Formula, Symmetry, Case, Functional, Remark, Result
Ca2Ir2InSn3, "Cm, No. 8", -, HSE12s, -, density of states within about 0.2 eV of the Fermi level 0.318 states/eV per atom
Rh2PtIn, I4/mmm, "(100) surface, 4.0 Å film", HISS, -, density of states within about 0.2 eV of the Fermi level 0.864 states/eV per atom
Hf3Te, "I-4, No. 82", "(110)-oriented surface, thickness t = 7.9 Å", HSE, -, density of states within about 0.2 eV of the Fermi level 0.504 states/eV per atom
HfAs, "Cmcm, No. 63", "(001)-oriented surface, thickness t = 17.5 Å", r2SCAN+SOC, -, density of states within about 0.2 eV of the Fermi level 0.333 states/eV per atom
face-centered cubic Ru, -, "(110)-oriented surface, thickness t = 8.0 Å", r²SCAN, -, density of states within about 0.2 eV of the Fermi level 1.070 states/eV per atom
Hf4MoPd, "P4/mmm, No. 123", "(110)-oriented surface, thickness t = 7.0 Å", GGA-PBEsol, -, density of states within about 0.2 eV of the Fermi level 1.115 states/eV per atom
NbIr, -, "(001) film, about 10 Å thick, with Hf for the outermost Nb", vdW-DF, -, density of states within about 0.2 eV of the Fermi level 0.791 states/eV per atom
CoNi4Cu, "P4/mmm, No. 123", "(101)-oriented surface, thickness t = 4.8 Å", HSE, "doubtful: the cells may be in different spin or electronic states, so their differences needn't come from the stated change", density of states within about 0.2 eV of the Fermi level 0.313 states/eV per atom; spin polarisation near the Fermi level -18.89 %; largest spin moment on one atom 2.208 μB
Pt2AuSn6, "P-31m, No. 162", -, r²SCAN, -, density of states within about 0.2 eV of the Fermi level 0.401 states/eV per atom
CoPt2Ni, "R-3m, No. 166", "(11-20)-oriented surface, thickness t = 5.3 Å", vdW-DF-cx, -, density of states within about 0.2 eV of the Fermi level 1.477 states/eV per atom; spin polarisation near the Fermi level -69.44 %; largest spin moment on one atom 2.072 μB
Ta3Pt4, I4/mmm, "(110) surface, 11.9 Å film", WC, -, density of states within about 0.2 eV of the Fermi level 0.545 states/eV per atom
Nb2Co3Sn, "P63/mmc, No. 194", "(10-10)-oriented surface, thickness t = 8.6 Å", r2SCAN+rVV10, -, density of states within about 0.2 eV of the Fermi level 1.139 states/eV per atom